DFT results

crystal; system; theory; remark; activation energy from the adsorbed state [eV]; TS energy vs. separated reactants [eV]; Ea,rev (from adsorbed products) [eV]; overall energy barrier including desorption (largest rise from any state to a later one) [eV]
α-cristobalite SiO2(101) with 4.9 single silanols per nm²; "reaction O-H* + CoCl2(tmeda) → O-CoCl(tmeda)* + HCl (first ligand exchange; tmeda = tetramethylethylenediamine), 1.63 nm² cell"; ωB97M-V//r2SCAN+rVV10; "r2SCAN+rVV10 missed its lab check on barriers; the saddle may be that of another motion"; 1.15; -0.16; 0.07; 1.19